When the aqueous oxidation of the Si-Si bond of SiF-Si across the dimer of a nine-atom cage cut from Si(100) and capped with H (a cluster model of silicon) by HO2⁻ (3 further explicit waters, etchant at 1 mol/L, multistep oxidation) is calculated with LC-ωPBE-D3(BJ)/SMD//B3LYP-D4 (remark: this method missed its lab check; the change with temperature is unreliable; rough, as its top isn't a saddle), the log10 of the Eyring rate per bond in s⁻¹ (80 °C, 1 mol/L of etchant) is 7.2.

When a Ga atom (neighbours O at 1.80, 1.81, 1.91 and 2.08 Å; nearest metal Ga at 3.08 Å; 2.22 Å from the defect) at an O vacancy (charge +2; the missing O was bonded to 1 In, 1 Ga and 1 Zn; nearest metals Ga at 2.2 Å, In at 2.5 Å, Zn at 2.6 Å, In at 3.1 Å and Ga at 3.5 Å) in amorphous InGaZnO_x (In/Ga/Zn molar ratio 3/2/1) is calculated with r2SCAN (remark: such values missed their lab check; a learned potential made the glass), the quadrupole coupling C_Q of ⁷¹Ga is 38.2 MHz and the field-gradient asymmetry η is 0.80.

When a C atom (in a molecule with no bond to the surface; bonded to 3 H and Pt; one of 3 alike) of intact adsorbed Pt(MeCp)Me3 on pristine NiAl (110) facet (θ = 1.08 nm⁻²) is calculated with r2SCAN ΔSCF on r2SCAN+rVV10 geometries (remark: not checked against measurements; the hole is probably overscreened in this small cell; a charge-transfer final state, so the main line may lie higher), the core-level C 1s binding-energy shift (relative to C bonded to 3 H and Pt in gaseous Pt(MeCp)Me3, after adding the adsorbate-free surface's work function) is -0.39 eV and the final-state (screening) part of the C 1s shift (relative to C bonded to 3 H and Pt in gaseous Pt(MeCp)Me3, after adding the adsorbate-free surface's work function) is -1.11 eV.

When the gas-phase ion-pair formation e⁻ + GeF(hmds) → GeF⁻ + hmds⁺ (rearranged) + e⁻ (hmds: bis(trimethylsilyl)amido) is calculated with ωB97M-V//ωB97X-D3(BJ) (remark: not checked against measurements), the thermochemical threshold energy at 0 K is 8.70 eV.

When the decomposition of chemisorbed or physisorbed Al(CH3)2Cl to surface-bound Al(CH3)2 and Cl on Al/Ru-terminated RuAl(110) is calculated with optB88-vdW//rev-vdW-DF2 (remark: the same calculation in rev-vdW-DF2 missed its lab check; it probably has a faster way to split; no saddle, as the path falls straight to the products), the energy of the proposed path's top above the adsorbed reactant is 0.01 eV and the energy of the proposed path's top relative to the gas-phase reactant is -1.88 eV.

When a Zn atom (bonded to 4 O; 2.72 Å from the defect) at interstitial H (charge -1; as a hydroxyl; nearest metals Zn at 2.4 Å, Zn at 2.5 Å, Ga at 2.6 Å, Zn at 2.7 Å and Ga at 3.2 Å) in amorphous Ga-Zn oxide (Ga:Zn = 1:2) is calculated with r2SCAN (remark: such values missed their lab check; a learned potential made the glass; the structure isn't a minimum in HSE06; metals trap two of the electrons, and in HSE06 such forms are almost never as stable as charge +1; includes a lasting rearrangement of the glass), the quadrupole coupling C_Q of ⁶⁷Zn is 24.2 MHz and the field-gradient asymmetry η is 0.85.

When an N atom (bonded to 5 Ta at 2.07 to 2.70 Å; 3.2 Å from the defect's centre; in the electrode's outer plane) at C on O's site (2.2 Å into the monoclinic HfO2(001) from the electrode's outer plane) in a stack of m-HfO2(001) between two TaN(001) contacts is calculated with LAK ΔSCF on r2SCAN geometries (remark: atoms' shifts narrowly missed their lab check; one small model of the interface; the stack has a lower, rebuilt form), the core-level N 1s binding-energy shift (relative to the same atom without the defect) is -0.45 eV.

When the N_O–Hf_Al pair in alpha-Al2O3 (space group R-3c, No. 167) (charge -1, spin 1/2, about C1 symmetry, nucleus: O with 3 Al at 1.81 to 2.05 Å and 1 Hf at 2.21 Å, 2.21 Å from the atom with the most spin) is calculated with HSE06, the principal ¹⁷O hyperfine value (smallest in size) is -8.45 MHz, the principal ¹⁷O hyperfine value (middle in size) is -9.25 MHz, the principal ¹⁷O hyperfine value (largest in size) is -20.3 MHz and the core-polarization part of the isotropic ¹⁷O hyperfine coupling is 1.85 MHz.